DFT results

Within the study of adsorption in BEEF-vdW (on RPBE's structures), the rhombohedral As1 Cu1 Ge1 S1 (0001) surface [R3m, no. 160] is found to have a standard deviation σ<sub>BEEF</sub> of the binding energy of adsorbed COOH of 0.30 eV, a BEEF-vdW ensemble standard deviation of E<sub>ads</sub>(COOH) − E<sub>ads</sub>(HCOO) of 0.15 eV and a standard deviation σ<sub>BEEF</sub> of the binding energy of adsorbed HCOO of 0.33 eV. Within the study of adsorption in BEEF-vdW (on RPBE's structures), the tetragonal Cu4 Ni5 (301) surface [I4/mmm, no. 139] is found to have a standard deviation σ<sub>BEEF</sub> of the binding energy of adsorbed COOH of 0.21 eV, a BEEF-vdW ensemble standard deviation of E<sub>ads</sub>(COOH) − E<sub>ads</sub>(HCOO) of 0.17 eV and a standard deviation σ<sub>BEEF</sub> of the binding energy of adsorbed HCOO of 0.26 eV. the monoclinic Au11 In1 Sr1 (11-1) surface [C2/m, no. 12] (slab: large) was studied in the study of adsorption in BEEF-vdW (on RPBE's structures), where its standard deviation σ<sub>BEEF</sub> of the binding energy of adsorbed COOH equals 0.20 eV, its standard deviation σ<sub>BEEF</sub> of the binding energy of adsorbed HCOO equals 0.28 eV and its BEEF-vdW ensemble standard deviation of E<sub>ads</sub>(COOH) − E<sub>ads</sub>(HCOO) equals 0.21 eV. the orthorhombic Cu3 Sn1 (010) surface [Cmcm, no. 63] was studied in the study of adsorption in BEEF-vdW (on RPBE's structures), where its standard deviation σ<sub>BEEF</sub> of the binding energy of adsorbed COOH equals 0.18 eV, its BEEF-vdW ensemble standard deviation of E<sub>ads</sub>(COOH) − E<sub>ads</sub>(HCOO) equals 0.13 eV and its standard deviation σ<sub>BEEF</sub> of the binding energy of adsorbed HCOO equals 0.21 eV. the orthorhombic Ca1 Cu2 In1 (001) surface [Pmma, no. 51] was studied in the study of adsorption in BEEF-vdW (on RPBE's structures), where its standard deviation σ<sub>BEEF</sub> of the binding energy of adsorbed COOH equals 0.31 eV, its BEEF-vdW ensemble standard deviation of E<sub>ads</sub>(COOH) − E<sub>ads</sub>(HCOO) equals 0.11 eV and its standard deviation σ<sub>BEEF</sub> of the binding energy of adsorbed HCOO equals 0.37 eV. Within the study of adsorption in BEEF-vdW (on RPBE's structures), the (001) surface of Li2BaIn [Pmmn] is found to have a standard deviation σ<sub>BEEF</sub> of the binding energy of adsorbed COOH of 0.39 eV, a BEEF-vdW ensemble standard deviation of E<sub>ads</sub>(COOH) − E<sub>ads</sub>(HCOO) of 0.14 eV and a standard deviation σ<sub>BEEF</sub> of the binding energy of adsorbed HCOO of 0.31 eV.